Measurements on LiMnPO4 (Pnma) find a density of 3.44 g/cm³ (lithiophilite, olivine type, calculated from X-ray cell). r²SCAN+U gives LiMnPO4 in Pnma a density of 3.46 g/cm3 and a ΔE vs. competing phases of -14 meV per atom. r²SCAN predicts that Co6AlGe in P4/mmm has a mean atomic volume of 11 A^3/atom.